Computed values

MACE-MPA-0+D3(BJ) (machine-learned potential) gives a sheet of NpSeO5 (space group P21/m) (1 layer) a formation energy per atom of -1.9 eV per atom.

PBEsol gives W2Nb (space group P-3m1) a N(E) within ~0.2 eV of E_F of 0.441 states/eV per atom and a mean magnitude of the group velocity on the Fermi surface of 8.039 10⁵ m/s.

PBEsol predicts that Be4SO3 (space group Imma) has a conduction-band effective mass of 0.54 m_e.

HSEsol gives Y4Zn3Al (space group R-3m) a calculated band gap of 0.0 eV.

SevenNet-l3i5 (machine-learned potential) predicts that Au2Rb4O (space group C2/m) has a B_0 of 12 GPa.

HSEsol predicts that the (110) surface plane of VTiO4 (space group C2221) (9.2 Å thin film) (remark: doubtful: it includes the strain energy of another functional's geometry) has a surface energy of 0.9 J m⁻².

r2SCAN+D3(BJ)-ATM predicts that the (110) surface plane of Ru2Sc3Mg (space group P4/mmm) (9.1 Å thin film) (remark: doubtful) has a N(E) within ~0.2 eV of E_F of 0.800 states/eV per atom.

PBEsol predicts that a Zn atom occupying a Mn lattice site (next to 4 Ge and 4 Mn) in inverse Heusler CoMn2Ge (1 in every 16 substituted) (remark: doubtful) has a substitutional energy of 1.1 eV.

WC gives Al2AuNb (space group P4/mmm) a N(E) within ~0.4 eV of E_F of 0.388 states/eV per atom.

r2SCAN gives a Sb atom occupying a Te lattice site (next to 1 Be) in Cd4BeTe5 (space group Cm) (1 in every 15 substituted) a substitutional energy of 1.7 eV.

r2SCAN gives the (100) surface plane of BiCa4Te2I (space group I4/mmm) (9.5 Å thin film) an E_vac − E_VBM of 4.0 eV.

AM05 predicts that the (110) surface plane of Ni2Nb3 (space group I4/mmm) (4.5 Å thin film) has a work function of 4.0 eV.

LDA gives Te substituting for I (site 3 of 6) in MgI2 (space group P3m1) (1 in 24) (remark: doubtful: the moment doesn't fit the electron count, so bands are partly filled on this k-mesh) a calculated max. energy gap near E_F of 2.642 eV and a calculated E_LUMO − E_HOMO of 0.000 eV.

SevenNet-0 (machine-learned potential) gives Y5LaAs6 (space group C2/m) a G_Hill of 33.16 GPa, an E_VRH of 86.17 GPa, a Poisson's ratio ν_H in the Hill approximation of 0.299, a polycrystalline P-wave velocity of 4.558 km s⁻¹, an aggregate shear-wave velocity V_S of 2.440 km s⁻¹ and a Debye temperature Θ_D from the average sound velocity of 275.1 K.

HSE06 gives Sn substituting for Ir in KPbIrH6 (space group P3m1) (25% Sn) a calculated max. energy gap near E_F of 1.859 eV and a calculated E_LUMO − E_HOMO of 0.000 eV.

HSE03 predicts that Y4SiGeS2 (space group I-4m2) has a N(E) within ~0.2 eV of E_F of 0.140 states/eV per atom.